| Formula | Symmetry | Method | Remark | WMoSSe3–WMoSTe3 mixing energy (Pmn21 endmembers as reference) [meV atom⁻¹] |
|---|---|---|---|---|
| W2Mo2S2Te5Se | No. 6 | HSE06 | doubtful: it includes the strain energy of another functional's geometry | -4.863 |